DFT results

Crystal	Symmetry	Functional	Result
SrThI₆	C2/c	r2SCAN+rVV10	theoretical direct gap Eg^dir 3.37 eV; theoretical band gap with SOC 3.16 eV
CaCuRhO₄	Imma	HSE06	theoretical direct gap Eg^dir 0.78 eV